First-principles data

Task: estimate the transition-state theory on rev-vdW-DF2//r2SCAN+rVV10 result for the reaction [C2F3O2]* + Mo(CO)6 → [C2F3O2]Mo(CO)5* + CO at a full inhibitor layer of CF3COOH (bound by CF3COOH + OH* → C2O2F3* + H2O; 3.4 per nm²), less one molecule per cell, on a-SiO<sub>2</sub> with an OH site density of 4.1 sites/nm² (1.45 nm² cell, gas at 10 Pa) (remark: not checked against measurements; an unconfirmed saddle; one patch of a glass that a learned potential made; the separated products may be too high; the slab has a lower form; with estimated vibrations).
Answer: log10 of the net rate per site in s⁻¹, ignoring competing reactions (150 °C) -11.8, log10 of the net rate per site in s⁻¹, ignoring competing reactions (250 °C) -9.5 and log10 of the net rate per site in s⁻¹, ignoring competing reactions (350 °C) -7.9